First-principles data

DFT-HSE06 run on kesterite Ag2Se4SiZn finished: theoretical minimum direct energy gap = 1.97 eV, crystallographic density Dx = 5.32 g/cm³, ΔE vs. competing phases = -4 meV/atom
HSE06+D3 run on BeCu2SnTe4 in I-4 finished: theoretical minimum direct energy gap = 1.20 eV, crystallographic density Dx = 6.17 g/cm³, ΔE vs. competing phases = -1 meV/atom
DFT-HSE06 run on GdSbTe3 in R3m finished: theoretical minimum direct energy gap = 1.10 eV, theoretical energy gap including spin-orbit interaction = 0.61 eV
r2SCANh run on Hg2MgSe3 in Imm2 finished: theoretical minimum direct energy gap = 0.98 eV, theoretical energy gap including spin-orbit interaction = 0.89 eV, crystallographic density Dx = 6.51 g/cm³, ΔE vs. competing phases = 11 meV/atom